{"compound": "Al₃Ti", "space_group": "I4/mmm", "system": "self-supporting film (orientation (112), thickness 0.23 nm), D022 structure, 1 atomic layer, 300 K, current along [1-10]", "method": "r2SCAN", "remark": "not checked against measurements; magnetic here, unlike the bulk, perhaps spuriously", "ballistic conductance per width (Fermi level shifted by -0.2 eV) [G₀/nm]": 2.22, "ballistic conductance per width (Fermi level shifted by -0.1 eV) [G₀/nm]": 2.41, "ballistic conductance per width (Fermi level shifted by +0.1 eV) [G₀/nm]": 2.60, "ballistic conductance per width (Fermi level shifted by +0.2 eV) [G₀/nm]": 2.61}
{"compound": "tetragonal (P42/nmc) HfO2 with B on 12.5% of the cation sites and compensating vacancies on 3.12% of the O sites", "system": "stress-free, one quasi-random Hf28B4O62 cell", "method": "r2SCAN+rVV10", "remark": "this method missed its lab check; the tetragonal cell is distorted, and is tetragonal only on average", "energy relative to the polar Pca21 phase [meV per formula unit]": 68.1}
{"compound": "Ag", "space_group": "Fm3̄m", "system": "substitutional Fe solute on the Ag site at a coherent (111) twin boundary", "method": "RPBE on r2SCAN geometries", "remark": "not checked against measurements; an electronic state is unsure", "segregation energy (on the site nearest the fault plane, negative if bound) [eV]": 0.019, "segregation energy (on the lowest site near the fault, negative if bound) [eV]": 0.005}
{"compound": "Ni diffusion along the Σ5(210)[001] STGB in fcc Cu", "method": "RPBE", "remark": "the same calculation in r2SCAN missed its lab check; may depend on the cell's width", "activation energy including any defect formation (along [001]) [eV]": 0.78, "activation energy in the easiest direction minus the bulk's [eV]": -1.20, "activation energy in the easiest direction minus the bulk's, plus the segregation energy [eV]": -1.20}
{"compound": "V_O+H complex in a-GaZnO with Ga:Zn = 5:1", "system": "average over sites", "method": "HISS", "remark": "a learned potential made the glass; not checked against measurements", "transition level below conduction band (+1/-1) [eV]": 0.22, "transition level below conduction band (+1/-1, after any downhill hop at each charge) [eV]": 0.14}
{"compound": "rutile GeO2", "space_group": "P42/mnm", "system": "Ga on Ge's site next to a vacancy of O, charge +1, atom: O with 2 Ge at 1.79 to 1.99 Å and 1 Ga at 1.88 Å, 1.9 Å from the defect", "method": "PBEsol ΔSCF on r2SCAN geometries", "remark": "such values missed their lab check", "core-level O 1s binding-energy shift (relative to the perfect crystal) [eV]": 0.52}
{"compound": "initially clean (100) surface of MgO after 5.7 O per nm² have each been replaced by 2 Br", "system": "reaction O(surface) + Br2(g) → 2 Br(surface) + 1/2 O2(g), cell area 1.41 nm²", "method": "RPBE//r2SCAN+rVV10", "remark": "not checked against measurements; a rebuilt layer, which a real surface needn't reach", "mean reaction energy (from zero up to this coverage) [eV]": 1.01}
{"compound": "clean TiN (100) facet", "system": "reaction [C2H6N]* + RuCp2 → C5H5* + [C2H6N]Ru(C5H5) (RuCp2 = bis(cyclopentadienyl)ruthenium) at a full inhibitor layer of bis(dimethylamino)dimethylsilane (bound by SiMe2(NMe2)2 → SiC4H12N* + C2H6N*; 1.1 per nm²), surface cell area 1.78 nm², p = 10 Pa", "method": "transition-state theory on optB88-vdW//r2SCAN+rVV10", "remark": "not checked against measurements; a structure isn't fully relaxed; an upper limit; from a constrained structure, not a true saddle; its electronic state is in doubt; with estimated vibrations", "log10 of the rate constant of the reaction from the adsorbed state in s⁻¹ (250 °C)": -20.9}
{"compound": "ordered Hf₀.₅Zr₀.₅O₂", "space_group": "Pc", "system": "boron interstitial migration, an ordered alloy, path: the lowest for long-range travel along one line, charge +3", "method": "PBEsol", "remark": "a rival form or path lies close; not checked against measurements", "migration volume (positive if pressure raises the barrier) [Å³]": -0.7, "slope of the migration barrier with tensile biaxial strain in the (001) plane [meV/%]": -20, "slope of the migration barrier with tensile strain under uniaxial stress along [100] [meV/%]": -6}
{"compound": "the gas-phase dissociative ionization e⁻ + TaCl4Br → TaCl4⁺ + Br + 2 e⁻", "method": "B2GP-PLYP-D3(BJ)//ωB97X-D3(BJ)", "remark": "not checked against measurements", "thermochemical threshold energy at 0 K [eV]": 10.13}
{"compound": "I substituting for one Si atom at a depth of 0.4 Å in Si-terminated ZrSi₂(021)", "system": "axes c < a < b, I relaxes off the site", "method": "rev-vdW-DF2", "remark": "this method missed its lab check on pure metals", "substitution energy (I taken from gaseous HI minus ½ H2, Si returned to solid Si) [eV]": -1.69, "segregation energy (from the like site 5.3 Å deep, negative if this site is favored) [eV]": -3.57}
{"compound": "gas-phase ion-pair formation e⁻ + SiMe3(OH) → SiMe3⁺ + OH⁻ + e⁻", "method": "r2SCAN-D4//ωB97X-D3(BJ)", "remark": "not checked against measurements", "thermochemical threshold energy at 0 K [eV]": 10.04}
{"compound": "Al(CH₃)₂I adsorbate on Mo(321)", "method": "optB88-vdW//rev-vdW-DF2", "remark": "the same calculation in rev-vdW-DF2 missed its lab check on binding energies; some starts fell apart, so it may be short-lived", "harmonic free energy of adsorption at 10 Pa (200 °C) [eV]": -1.58, "harmonic free energy of adsorption at 10 Pa (300 °C) [eV]": -1.28, "harmonic free energy of adsorption at 10 Pa (400 °C) [eV]": -0.99}
{"compound": "gas-phase reaction C6H5NH2 + Si(NH2)(OSiH3)3 → NH3 + Si(OSiH3)3(NHC6H5)", "system": "second reactant: a molecular model of an amino group on oxide; surface modeled: silicon oxynitride", "method": "PBE0-D3(BJ)//ωB97X-D3(BJ)", "remark": "not checked against measurements", "reaction enthalpy at 298 K [kJ/mol]": -8.9}
{"compound": "atomic F adsorbed on bare wurtzite ZnO(10-10)", "system": "coverage 0.75 per nm²", "method": "r2SCAN+rVV10", "remark": "not checked against measurements; a self-trapped state could be lower; the gap nearly closes, so it's sensitive to the cell and method", "adsorption energy (negative if bound) [eV]": -2.88, "adsorption energy (against half a free F2 molecule) [eV]": -2.01}
{"compound": "wurtzite polymorph of AlN with P substituting for 2.08 of every 100 anions", "system": "σ = 0, Al₄₈PN₄₇ supercell", "method": "HSE06", "remark": "this method missed its lab check", "calculated band gap (counting any defect levels) [eV]": 4.72}